DFT results

Task: estimate the optB86b-vdW result for BaSrPtCl (space group P21/m).
Answer: DOS near EF (about ±0.2 eV) 0.396 states/eV per atom

Q: What does LDA (VWN) give for IrCo2Si3 (space group P4/mmm)?
A: The DOS near EF (about ±0.2 eV) is 0.661 states/eV per atom.

Task: estimate the r2SCAN meta-GGA result for Ni2RhZr3 (space group P4/mmm).
Answer: DOS near EF (about ±0.2 eV) 1.007 states/eV per atom

Task: estimate the r2SCAN meta-GGA result for GaIn2As2Sb (space group P3m1) (-0.8% uniaxial strain along [0001]).
Answer: DOS near EF (about ±0.2 eV) 0.047 states/eV per atom, E(ε) − E(0) 0.563 meV atom⁻¹ and uniaxial stress σ (positive in tension) -0.780 GPa

Q: What does revTPSS give for Cr4VTi (space group F-43m) (on the lattice of TiTaCr4)?
A: The DOS near EF (about ±0.2 eV) is 0.724 states/eV per atom.

Task: estimate the vdW-DF3-opt1 result for CuAg2Mg (space group I4/mmm).
Answer: DOS near EF (about ±0.2 eV) 0.293 states/eV per atom and average vF 12.15 10⁵ m/s

Task: estimate the SCAN+rVV10 result for Sn4GeSi3 (space group R3m) (+6.75% shear strain between [1-100] and [0001]).
Answer: DOS near EF (about ±0.2 eV) 0.194 states/eV per atom

Q: What does r2SCAN meta-GGA give for FeZrCa2O6 (space group Fm-3m)?
A: The DOS near EF (about ±0.2 eV) is 0.152 states/eV per atom, the spin polarization P close to the Fermi level is 97.22 % and the maximum spin magnetic moment on a single atom is 3.384 μ_B.

Q: What does DFT (PBEsol) give for GaTi4C2Se (space group P-6m2)?
A: The DOS near EF (about ±0.2 eV) is 0.265 states/eV per atom, the Voigt–Reuss–Hill shear modulus is 124.3 GPa, the Young's modulus E in the Hill approximation is 296.0 GPa, the c11 is 328.3 GPa, the c12 is 74.56 GPa and the c13 is 82.67 GPa.

Q: What does r2SCAN+D3(BJ) give for AlInSe2Te (space group Cm)?
A: The DOS near EF (about ±0.2 eV) is 0.044 states/eV per atom.

Q: What does r2SCAN-L give for Sn2YMg (space group P4/mmm)?
A: The DOS near EF (about ±0.2 eV) is 0.464 states/eV per atom and the average vF is 6.989 10⁵ m/s.

Q: What does v2-sregTM give for AlInMn (space group P42/mmc) (remark: not the ground state)?
A: The DOS near EF (about ±0.2 eV) is 0.436 states/eV per atom, the spin polarization P close to the Fermi level is 1.12 % and the maximum spin magnetic moment on a single atom is 2.151 μ_B.

Task: estimate the LAK result for MoPt (space group Pmma) (+1% uniaxial strain along [001]).
Answer: DOS near EF (about ±0.2 eV) 0.573 states/eV per atom, average vF 4.515 10⁵ m/s, E(ε) − E(0) 1.801 meV atom⁻¹ and uniaxial stress σ (positive in tension) 3.866 GPa

Q: What does r2SCAN+SOC give for In3Al2P2Bi3 (space group R3m) (on the lattice of In3Al2P2Sb3)?
A: The DOS near EF (about ±0.2 eV) is 0.067 states/eV per atom.

Task: estimate the HSE06 hybrid DFT result for A15 SnMo3 (space group Pm-3n) (-3% biaxial strain in the (001) plane).
Answer: DOS near EF (about ±0.2 eV) 0.443 states/eV per atom, E(ε) − E(0) 49.01 meV atom⁻¹ and mean biaxial stress (tension positive) -16.83 GPa

Q: What does HSE06 hybrid DFT give for SrMgZnGa2 (space group I-4m2) (at 4 GPa)?
A: The DOS near EF (about ±0.2 eV) is 0.367 states/eV per atom.

Task: estimate the DFT (PBEsol) result for Ag3NbMg2 (space group P4/mmm) (on the lattice of Mg2NbPd3).
Answer: DOS near EF (about ±0.2 eV) 0.430 states/eV per atom, isotropically averaged Drude plasma energy 6.373 eV, ab-plane unscreened plasma frequency 7.242 eV, c-axis Drude plasma frequency 4.115 eV, ρ × λ (directional average) 9.832 10⁻¹⁶ Ω m² and resistivity–mean free path product in the basal plane 7.741 10⁻¹⁶ Ω m²

Task: estimate the r2SCAN meta-GGA result for TaWSe2Te2 (space group P3m1).
Answer: DOS near EF (about ±0.2 eV) 0.475 states/eV per atom

Task: estimate the r2SCAN meta-GGA result for Cu2W2NbTa3 (space group Pmm2).
Answer: DOS near EF (about ±0.2 eV) 0.837 states/eV per atom

Task: estimate the r2SCAN+D3(BJ)-ATM result for Sc2O (space group P63mc).
Answer: DOS near EF (about ±0.2 eV) 0.875 states/eV per atom

Q: What does DFT (PBEsol) give for Pt3Mg2As (space group R-3m)?
A: The DOS near EF (about ±0.2 eV) is 0.319 states/eV per atom, the Voigt–Reuss–Hill shear modulus is 61.14 GPa, the Young's modulus E in the Hill approximation is 162.0 GPa, the c11 is 262.5 GPa, the c12 is 102.0 GPa and the c13 is 94.26 GPa.

Task: estimate the LAK result for fluorite-type CoSi2 (space group Fm-3m) (+2% biaxial strain in the (001) plane, other dimensions held).
Answer: DOS near EF (about ±0.2 eV) 0.346 states/eV per atom, average vF 7.427 10⁵ m/s, E(ε) − E(0) 11.34 meV atom⁻¹ and mean biaxial stress (tension positive) 7.185 GPa

Task: estimate the BEEF-vdW result for CaAg3Ga2 (space group P6/mmm).
Answer: DOS near EF (about ±0.2 eV) 0.423 states/eV per atom

Task: estimate the DFT (PBEsol) result for NiFeZrSi2 (space group I-4m2).
Answer: DOS near EF (about ±0.2 eV) 0.594 states/eV per atom, Voigt–Reuss–Hill shear modulus 108.9 GPa, Young's modulus E in the Hill approximation 275.3 GPa, c11 309.1 GPa, c12 131.9 GPa and c13 133.7 GPa